First-principles data

gas-phase dissociative ionization e⁻ + CoCp(CNMe) → CoCp + CNMe⁺ + 2 e⁻, CNMe: methyl isocyanide by r2SCAN-D4//ωB97X-D3(BJ) (remark: not checked against measurements) → thermochemical threshold energy at 0 K 13.60 eV
gas-phase ion-pair formation e⁻ + AsMe2(NHMe) → AsMe2⁻ + NHMe⁺ (rearranged) + e⁻ by r2SCAN-D4//ωB97X-D3(BJ) (remark: not checked against measurements) → thermochemical threshold energy at 0 K 8.04 eV
gas-phase dissociative ionization e⁻ + SbCl2(OEt) → SbCl2⁺ + OEt + 2 e⁻ by CCSD(T)//ωB97X-D3(BJ) (remark: not checked against measurements; a structure keeps a stray imaginary mode) → thermochemical threshold energy at 0 K 11.52 eV
gas-phase dissociative ionization e⁻ + TaEtCl3 → TaCl3 + C2H5⁺ + 2 e⁻ by r2SCAN-D4//ωB97X-D3(BJ) (remark: not checked against measurements; a ground state's spin is unsure) → thermochemical threshold energy at 0 K 10.86 eV
gas-phase dissociative electron attachment e⁻ + SiH3(dmp) → SiH2(dmp) + H⁻, dmp: 3-dimethylaminopropyl by B2GP-PLYP-D3(BJ)//ωB97X-D3(BJ) (remark: not checked against measurements) → thermochemical threshold energy at 0 K 3.24 eV
gas-phase ion-pair formation e⁻ + InCpMe2 → InMe2⁺ + Cp⁻ + e⁻ by r2SCAN-D4//ωB97X-D3(BJ) (remark: not checked against measurements) → thermochemical threshold energy at 0 K 6.64 eV
the gas-phase dissociative ionization e⁻ + OtBu → Me2CO⁺ + CH3 + 2 e⁻, parent molecule: tert-butoxyl radical by ωB97M-V//ωB97X-D3(BJ) (remark: not checked against measurements) → thermochemical threshold energy at 0 K 9.65 eV
gas-phase dissociative electron attachment e⁻ + Si(NMe2)3(NEtMe) → Si(NMe2)3 + NEtMe⁻ by B2GP-PLYP-D3(BJ)//ωB97X-D3(BJ) (remark: not checked against measurements) → thermochemical threshold energy at 0 K 3.63 eV